Task: estimate the r2SCAN+D3(BJ) result for SnGe2O6 (P-31m) (remark: doubtful).
Answer: m_h* (harmonic average over directions) 2.382 mₑ

Q: What does PBEsol give for Ba₂S₃Sr (#164) (remark: without LO-TO splitting)?
A: The highest optical phonon frequency at Γ is 245 cm⁻¹.

Task: estimate the r²SCAN result for GePt₂SiTi₂ (#115) (biaxial ε_∥ = +1.2%, (001) plane).
Answer: lattice parameter a 4.227 Å, c 5.833 Å, density ρ 9.346 g/cm3, nearest-neighbor distance averaged over all atoms 2.560 Å, shortest Ge nearest-neighbour distance 2.591 Å and longest Ge–X distance (X = first-shell neighbor) 2.591 Å

Q: What does PBEsol give for Cu₃InPd₂ (#189) (constrained to the Au₂Cu₃In lattice)?
A: The N(E) within ~0.2 eV of E_F is 0.377 states/eV per atom, the direction-averaged Drude plasma frequency is 5.865 eV, the ħω_p,ab is 5.987 eV, the ω_p ∥ c is 5.614 eV, the ⟨ρλ⟩ (orientational average) is 10.77 10⁻¹⁶ Ω m² and the in-plane ρ_0 × λ (⊥ c) is 10.57 10⁻¹⁶ Ω m².

Task: estimate the HSE06+BSE result for BaO₂ (barium peroxide) (#63).
Answer: binding energy E_b of the lowest-energy direct exciton 1.927 eV

Q: What does r2SCAN+D3(BJ) give for HNSr (#63)?
A: The low-frequency dielectric constant is 11.6.

Task: estimate the PET-OMat-S (machine-learned potential) result for GeHf₂O₈Pb (#35).
Answer: G_H 81.95 GPa, VRH Young's modulus 213.5 GPa, Poisson's ratio (Voigt–Reuss–Hill average) 0.302, v_L (polycrystal) 5.825 km s⁻¹, polycrystalline transverse sound velocity 3.100 km s⁻¹ and θ_D from elastic constants 445.4 K

Q: What does PBEsol on HSE06 bands + spin-orbit coupling give for KYTe2 (P-3m1)?
A: The μ_n (directional avg., T = 300 K) is 18.26 cm²/Vs, the in-plane (basal) electron mobility at 300 K is 25.19 cm²/Vs, the mobility of electrons parallel to the c axis at T = 300 K is 4.405 cm²/Vs, the μ_h (300 K, directional average) is 61.50 cm²/Vs, the μ_h (⊥ c, 300 K) is 83.39 cm²/Vs and the hole mobility μ_h along [001] at 300 K is 17.72 cm²/Vs.